{"formula": "NbV₃Mo₄", "sg": "#123", "xc": "r2SCAN meta-GGA", "mean ε2 over 800–2500 nm (interband only, no Drude term)": 36}
{"formula": "Hf₂N (dihafnium nitride)", "sg": "#136", "xc": "r2SCAN meta-GGA", "mean ε2 over 800–2500 nm (interband only, no Drude term)": 20}
{"formula": "CaZrNbIr₂", "sg": "#119", "xc": "r2SCAN meta-GGA", "mean ε2 over 800–2500 nm (interband only, no Drude term)": 27}
{"formula": "TaP (tantalum phosphide)", "sg": "#187", "xc": "r2SCAN meta-GGA", "mean ε2 over 800–2500 nm (interband only, no Drude term)": 17}
{"formula": "Sc₃PtGa₃Ge₂", "sg": "#189", "xc": "r2SCAN meta-GGA", "mean ε2 over 800–2500 nm (interband only, no Drude term)": 19}
{"formula": "Nb₂Ru₃Ga", "sg": "#65", "xc": "r2SCAN meta-GGA", "mean ε2 over 800–2500 nm (interband only, no Drude term)": 28}
{"formula": "Nb₄ZnInC₂", "sg": "#187", "xc": "r2SCAN meta-GGA", "mean ε2 over 800–2500 nm (interband only, no Drude term)": 34}
{"formula": "Sn₂Se₂S", "sg": "#36", "xc": "r2SCAN+rVV10", "mean ε2 over 800–2500 nm (interband only, no Drude term)": 16}
{"formula": "EuAg₄In₈", "sg": "#139", "xc": "r2SCAN meta-GGA", "mean ε2 over 800–2500 nm (interband only, no Drude term)": 74}
{"formula": "Cu₂ZrSi", "sg": "#63", "xc": "r2SCAN meta-GGA", "mean ε2 over 800–2500 nm (interband only, no Drude term)": 27}
{"formula": "ZrTiCSe", "sg": "P63mc", "xc": "r2SCAN meta-GGA", "mean ε2 over 800–2500 nm (interband only, no Drude term)": 33}
{"formula": "LaZn₂Al₂", "sg": "#129", "xc": "r2SCAN meta-GGA", "mean ε2 over 800–2500 nm (interband only, no Drude term)": 27}